Compound; Symmetry; Method; Remark; Result
niocalite (Ca7NbSi4O17F); -; r2SCAN; signs depend on the cell's orientation; "piezoelectric stress constant (e11) -0.18 C m⁻²; piezoelectric stress constant (e12) 0.15 C m⁻²; piezoelectric stress constant (e13) -0.02 C m⁻²; piezoelectric stress constant (e15) 0.67 C m⁻²; piezoelectric stress constant (e24) 0.03 C m⁻²; piezoelectric stress constant (e26) 0.12 C m⁻²"
magnesium mercury selenide (MgHgSe2); Pna21; r2SCAN+rVV10 and r2SCAN; signs depend on the cell's orientation; "piezoelectric stress constant (e15) -0.22 C m⁻²; piezoelectric stress constant (e24) -0.20 C m⁻²; piezoelectric stress constant (e31) -0.24 C m⁻²; piezoelectric stress constant (e32) -0.21 C m⁻²; piezoelectric stress constant (e33) 0.33 C m⁻²"
barium borophosphate (BaBPO5); P3121; r2SCAN; signs depend on the cell's orientation; "piezoelectric stress constant (e11) 0.10 C m⁻²; piezoelectric stress constant (e14) -0.16 C m⁻²"
indium selenide (In2Se5); Cc; r2SCAN+rVV10 and r2SCAN; signs depend on the cell's orientation; "piezoelectric stress constant (e31) -0.12 C m⁻²; piezoelectric stress constant (e32) -0.10 C m⁻²; piezoelectric stress constant (e33) 0.23 C m⁻²; piezoelectric stress constant (e35) -0.51 C m⁻²"
CaLa4Si3O13; P63; r2SCAN; signs depend on the cell's orientation; "piezoelectric stress constant (e14) -0.55 C m⁻²; piezoelectric stress constant (e15) -0.09 C m⁻²; piezoelectric stress constant (e31) -0.29 C m⁻²; piezoelectric stress constant (e33) -0.34 C m⁻²"
Cd2Sn2AsP3; C2; r2SCAN+rVV10 and r2SCAN; signs depend on the cell's orientation; "piezoelectric stress constant (e34) -0.06 C m⁻²; piezoelectric stress constant (e36) -0.07 C m⁻²"
lanthanum aluminum vanadium sulfide (La3AlVS7); P63; r2SCAN and HSE06; signs depend on the cell's orientation; "piezoelectric stress constant (e14) -0.06 C m⁻²; piezoelectric stress constant (e15) 0.09 C m⁻²; piezoelectric stress constant (e31) 0.08 C m⁻²; piezoelectric stress constant (e33) -1.40 C m⁻²"
barium nickel fluoride (BaNiF5); P212121; r2SCAN+U and HSE06; signs depend on the cell's orientation; "piezoelectric stress constant (e14) 0.10 C m⁻²; piezoelectric stress constant (e25) 0.04 C m⁻²; piezoelectric stress constant (e36) 0.07 C m⁻²"
tantalum vanadium oxide (TaV2O6); P1; r2SCAN+U and HSE06; signs depend on the cell's orientation; "piezoelectric stress constant (e11) -2.55 C m⁻²; piezoelectric stress constant (e12) -0.63 C m⁻²; piezoelectric stress constant (e13) -0.42 C m⁻²; piezoelectric stress constant (e14) -0.30 C m⁻²; piezoelectric stress constant (e15) -0.27 C m⁻²; piezoelectric stress constant (e16) -0.12 C m⁻²"
potassium hexafluorotitanate (K2TiF6); P63mc; r2SCAN; signs depend on the cell's orientation; "piezoelectric stress constant (e15) 0.04 C m⁻²; piezoelectric stress constant (e31) 0.15 C m⁻²; piezoelectric stress constant (e33) 0.25 C m⁻²"
Ca2AsPO7; Cm; r2SCAN; signs depend on the cell's orientation; "piezoelectric stress constant (e31) -0.19 C m⁻²; piezoelectric stress constant (e32) -0.06 C m⁻²; piezoelectric stress constant (e33) -0.19 C m⁻²; piezoelectric stress constant (e35) 0.02 C m⁻²"
zinc zirconium niobium oxide (ZnZrNb2O8); P2; r2SCAN; signs depend on the cell's orientation; "piezoelectric stress constant (e34) -1.10 C m⁻²; piezoelectric stress constant (e36) -0.69 C m⁻²"
Sr3Ca3As4P2; P-62m; r2SCAN+rVV10 and r2SCAN; signs depend on the cell's orientation; piezoelectric stress constant (e11) -0.15 C m⁻²
In2SbP; I-42d; r2SCAN+rVV10 and r2SCAN; signs depend on the cell's orientation; "piezoelectric stress constant (e14) 0.07 C m⁻²; piezoelectric stress constant (e36) 0.09 C m⁻²"
C12H6N4O2Zn; Pc; r2SCAN+rVV10 and r2SCAN; signs depend on the cell's orientation; "piezoelectric stress constant (e11) 0.10 C m⁻²; piezoelectric stress constant (e12) -0.15 C m⁻²; piezoelectric stress constant (e13) -0.04 C m⁻²; piezoelectric stress constant (e15) 0.04 C m⁻²; piezoelectric stress constant (e24) 0.01 C m⁻²; piezoelectric stress constant (e26) -0.09 C m⁻²"
aluminum monoxycarbide (Al2CO); Pna21; r2SCAN; signs depend on the cell's orientation; "piezoelectric stress constant (e15) -0.07 C m⁻²; piezoelectric stress constant (e24) -0.27 C m⁻²; piezoelectric stress constant (e31) -0.28 C m⁻²; piezoelectric stress constant (e32) -0.43 C m⁻²; piezoelectric stress constant (e33) 1.46 C m⁻²"